beta-RuP4 by DD-r2SCANH with spin-orbit coupling => smallest vertical gap relative to the band gap E_g, both from DD-r2SCANH 0.20 eV
α-LiGaO2 by DD-r2SCANH with spin-orbit coupling => smallest vertical gap relative to the band gap E_g, both from DD-r2SCANH 0.20 eV
Ba2MgCl6 in P21/c by DD-r2SCANH with spin-orbit coupling => smallest vertical gap relative to the band gap E_g, both from DD-r2SCANH 0.00 eV
trigonal B2 P1 S1 in No. 164 by DD-r2SCANH => smallest vertical gap relative to the band gap E_g, both from DD-r2SCANH 1.47 eV
cubic perovskite CsCdBr3 in No. 221 by DD-r2SCANH with spin-orbit coupling => smallest vertical gap relative to the band gap E_g, both from DD-r2SCANH 0.40 eV
orthorhombic Ag1 Cu1 S1 in No. 63 by DD-r2SCANH with spin-orbit coupling => smallest vertical gap relative to the band gap E_g, both from DD-r2SCANH 0.25 eV
sulvanite Cu3VS4 in No. 215 by DD-r2SCANH with spin-orbit coupling => smallest vertical gap relative to the band gap E_g, both from DD-r2SCANH 0.38 eV
tetragonal Au2 O4 Sr1 in No. 88 by DD-r2SCANH with spin-orbit coupling => smallest vertical gap relative to the band gap E_g, both from DD-r2SCANH 0.00 eV
cubic H6 P1 Si3 in No. 199 by DD-r2SCANH => smallest vertical gap relative to the band gap E_g, both from DD-r2SCANH 0.01 eV
tetragonal Mg3 O12 Sc2 Si3 in No. 122 by DD-r2SCANH => smallest vertical gap relative to the band gap E_g, both from DD-r2SCANH 0.02 eV
monoclinic Cl2 Hf1 N2 Ti1 in No. 10 by DD-r2SCANH with spin-orbit coupling => smallest vertical gap relative to the band gap E_g, both from DD-r2SCANH 0.69 eV
RbLaS2 in R-3m by DD-r2SCANH with spin-orbit coupling => smallest vertical gap relative to the band gap E_g, both from DD-r2SCANH 0.25 eV
orthorhombic Be1 Ca2 P2 in No. 72 by DD-r2SCANH => smallest vertical gap relative to the band gap E_g, both from DD-r2SCANH 0.29 eV
Na2MgSc2S5 in R3m by DD-r2SCANH => smallest vertical gap relative to the band gap E_g, both from DD-r2SCANH 0.73 eV
orthorhombic Br2 F2 K2 Pd1 in No. 25 by DD-r2SCANH with spin-orbit coupling => smallest vertical gap relative to the band gap E_g, both from DD-r2SCANH 0.19 eV
monoclinic Cl1 Li1 O1 Pb1 in No. 12 by DD-r2SCANH with spin-orbit coupling => smallest vertical gap relative to the band gap E_g, both from DD-r2SCANH 0.27 eV